Simulation summary

Calculations on Ir(111) (Fm-3m)/Bi2MgO6(101) (P4_2/mnm) with r2SCAN+rVV10 with HSE06 band edges (remark: this method failed a lab check: a barrier's change between two metals on one substrate) yield a Schottky barrier height for electrons of -0.80 eV and a Schottky barrier height for holes of 1.86 eV.
Calculations on Ni2Si on Si(001), with segregated Sc with r2SCAN with HSE06 band edges (remark: this method failed its lab check) yield a Schottky barrier height for electrons of 0.43 eV and a Schottky barrier height for holes of 0.69 eV.
Calculations on crystalline Rh3Zr on amorphous Al2O3 with 2 O/nm² between them with r2SCAN with HSE06 band edges (remark: a learned potential made the glass; doubtful) yield a Schottky barrier height for holes of 3.918 eV.
With r2SCAN+rVV10, we obtain for NiS(11-20) (R3m) on a GeAsSe(001) (Pnna) substrate (remark: this method failed a lab check: work of separation) an interfacial work of separation of 0.26 J/m².